Simulation summary

Compound & Symmetry & lab value & Functional & Remark & Result \\
\hline
Fe4Li11N8 & C2, monoclinic & - & r2SCAN meta-GGA & the magnetic order is undecided & maximum atomic magnetic moment μ_max 2.92 μ_B; spontaneous magnetization 0.00 T; abs((N_↑ − N_↓)/(N_↑ + N_↓)) at EF 0.0 % \\
bismuth iron oxide & I2_13, cubic & BiFeO3 (R3c): ordered moment 3.8 μB (for Fe, approximate), saturation magnetisation 0.0013 T (298 K, approximate, epitaxial film of an antiferromagnet) & r²SCAN+U & - & maximum atomic magnetic moment μ_max 3.85 μ_B; spontaneous magnetization 0.00 T; FM stabilisation energy against the most favourable competing order -8 meV per magnetic atom \\
V2KCsS4 & I-4, tetragonal & - & DFT (PBE) & - & maximum atomic magnetic moment μ_max 1.72 μ_B; spontaneous magnetization 0.20 T; abs((N_↑ − N_↓)/(N_↑ + N_↓)) at EF 100 %; FM stabilisation energy against the most favourable competing order 61 meV per magnetic atom \\
Fe2CaSrO5 & C2, monoclinic & - & r²SCAN+U & - & maximum atomic magnetic moment μ_max 3.88 μ_B; spontaneous magnetization 0.00 T; FM stabilisation energy against the most favourable competing order -239.3 meV per magnetic atom \\
europous carbonate & R32, rhombohedral & - & r²SCAN+rVV10 & - & maximum atomic magnetic moment μ_max 6.74 μ_B; spontaneous magnetization 1.16 T; FM stabilisation energy against the most favourable competing order 3 meV per magnetic atom \\
Y2Mn3O6 & C2/m & - & r²SCAN+U & the magnetic order is undecided & maximum atomic magnetic moment μ_max 4.16 μ_B; spontaneous magnetization 0.00 T; FM stabilisation energy against the most favourable competing order -35 meV per magnetic atom \\
GdCo2Ni4Si4 & C2/m & - & r2SCAN meta-GGA & - & maximum atomic magnetic moment μ_max 7.03 μ_B; spontaneous magnetization 0.00 T; abs((N_↑ − N_↓)/(N_↑ + N_↓)) at EF 0.0 %; FM stabilisation energy against the most favourable competing order -9 meV per magnetic atom \\
FeNa2F4 & Pbam, orthorhombic & - & r²SCAN+U & the magnetic order is undecided & maximum atomic magnetic moment μ_max 3.43 μ_B; spontaneous magnetization 0.54 T; FM stabilisation energy against the most favourable competing order 0.0 meV per magnetic atom \\